Ca₂InTaO₆ (P4/mmm, tetragonal) by r2SCAN+D3(BJ) => ΔH_f -2.80 eV atom⁻¹
Zn2La (Fd-3m) by PET-OMAD-S (machine-learned potential) => elastic stiffness constant C11 99.58 GPa, elastic stiffness constant C12 40.64 GPa, elastic stiffness constant C44 -16.05 GPa
K₂AgVS₄ (Fddd, orthorhombic) by GGA-PBE => ΔH_f -0.96 eV atom⁻¹
Cs2NaAlH6 (Fm-3m) by revPBE => calculated minimum direct energy gap 2.525 eV